Simulation summary

PBEsol gives TiTaWRu (P4mm, No. 99) (remark: without LO-TO splitting) a maximum zone-center phonon frequency (no LO-TO splitting) of 311 1/cm.
PBEsol gives Ir2ZnGa (P4/mmm, No. 123) (remark: without LO-TO splitting) a maximum zone-center phonon frequency (no LO-TO splitting) of 253 1/cm.
PBEsol predicts that Sb2O2Se (I4/mmm) (remark: without LO-TO splitting) has a maximum zone-center phonon frequency (no LO-TO splitting) of 423 1/cm.
MACE-MPA-0 (machine-learned potential) predicts that Y4AgZn (P4/mmm, No. 123) (remark: without LO-TO splitting) has a maximum zone-center phonon frequency (no LO-TO splitting) of 134 1/cm.
N12 gives SnGe6Si (P3m1) (at 1 GPa) (remark: without LO-TO splitting) a maximum zone-center phonon frequency (no LO-TO splitting) of 367 1/cm.
PET-OMat-S (machine-learned potential) predicts that B2 IrAl (-2.25% uniaxial strain along [001], other dimensions held) (remark: without LO-TO splitting) has a maximum zone-center phonon frequency (no LO-TO splitting) of 295 1/cm.
PET-OMAD-S (machine-learned potential) predicts that SrRhAl4Si2 (P4/mmm, No. 123) (remark: without LO-TO splitting) has a maximum zone-center phonon frequency (no LO-TO splitting) of 422 1/cm.
PBEsol gives MnCuZn6 (P4/mmm) (+2% biaxial strain in the (001) plane) (remark: without LO-TO splitting) a maximum zone-center phonon frequency (no LO-TO splitting) of 232 1/cm.
PBEsol predicts that MgCd4O5 (I4/m) (+2% biaxial strain in the (100) plane, other dimensions held) (remark: without LO-TO splitting) has a maximum zone-center phonon frequency (no LO-TO splitting) of 405 1/cm.
r2SCAN gives Cs2Ga2As2O (C2/m, No. 12) (+4.5% shear strain between [100] and [010]) (remark: without LO-TO splitting) a maximum zone-center phonon frequency (no LO-TO splitting) of 638 1/cm.
PBEsol gives SrPbSn2O6 (R3) (-0.8% uniaxial strain along [0001]) (remark: without LO-TO splitting) a maximum zone-center phonon frequency (no LO-TO splitting) of 585 1/cm.
LC-ωPBE+SOC predicts that Ag2CaPbBr6 (R3, No. 146) (remark: without LO-TO splitting) has a maximum zone-center phonon frequency (no LO-TO splitting) of 181 1/cm.
r2SCAN gives ScCo4Zn (F-43m, No. 216) (+4.5% uniaxial strain along [111], other dimensions held) (remark: without LO-TO splitting) a maximum zone-center phonon frequency (no LO-TO splitting) of 330 1/cm.
HISS predicts that ScNi4Cu (F-43m, No. 216) (at 6 GPa) (remark: without LO-TO splitting) has a maximum zone-center phonon frequency (no LO-TO splitting) of 423 1/cm.
PET-OMat-S+D3(BJ) (machine-learned potential) predicts that Mg2Zn2SSe3 (P3m1, No. 156) (remark: without LO-TO splitting) has a maximum zone-center phonon frequency (no LO-TO splitting) of 378 1/cm.
Hartree-Fock predicts that Lu2In3Ga3N8 (P3m1, No. 156) (on the lattice of Sc2In3Ga3N8) (remark: without LO-TO splitting) has a maximum zone-center phonon frequency (no LO-TO splitting) of 821 1/cm.
PBEsol+D3 predicts that Li2GeSe3 (Imm2, No. 44) (remark: without LO-TO splitting) has a maximum zone-center phonon frequency (no LO-TO splitting) of 400 1/cm.
PBEsol predicts that HfAu4 (I4/m) (remark: without LO-TO splitting) has a maximum zone-center phonon frequency (no LO-TO splitting) of 141 1/cm.
PBEsol predicts that HfAuAl (F-43m, No. 216) (remark: without LO-TO splitting) has a maximum zone-center phonon frequency (no LO-TO splitting) of 259 1/cm.
EAM (force field) gives NiAgAl2 (R3m) (remark: without LO-TO splitting) a maximum zone-center phonon frequency (no LO-TO splitting) of 287 1/cm.
SevenNet-0 (machine-learned potential) predicts that Mo2Pd5Ir (Amm2, No. 38) (+2.25% shear strain between [100] and [001]) (remark: without LO-TO splitting) has a maximum zone-center phonon frequency (no LO-TO splitting) of 201 1/cm.
r2SCAN gives In3AsO4 (P6_3, No. 173) (remark: without LO-TO splitting) a maximum zone-center phonon frequency (no LO-TO splitting) of 795 1/cm.
r2SCAN gives Li2Cd2BrCl5 (P1, No. 1) (remark: without LO-TO splitting) a maximum zone-center phonon frequency (no LO-TO splitting) of 276 1/cm.
PBEsol predicts that Mg3MoP4 (Pmn2_1, No. 31) (-0.5% uniaxial strain along [100]) (remark: without LO-TO splitting) has a maximum zone-center phonon frequency (no LO-TO splitting) of 424 1/cm.